Computed values

| Crystal | System | Theory | Remark | Infrared intensity (per cell, field normal to the surface) [km/mol] |
|---|---|---|---|---|
| hydroxylated (101) face of α-cristobalite SiO2 with 4.9 OH nm⁻² present as single silanols | band of the bend of OH bonded to Si (mixed with the Si-O stretch of OH bonded to Si; motion of the slab's own bonds; 4 modes per cell) at the reacting site before the step La-O-H* + HfCl4 → La-O-HfCl3* + HCl (earlier: LaCp3 binds at O-H and loses Cp as CpH, then H2O replaces the grafted group's Cp with OH, releasing CpH (twice)), in-plane cell area of 1.6 nm² | rev-vdW-DF2 | not checked against measurements; other bonds also changed, which the equation doesn't show | 69 |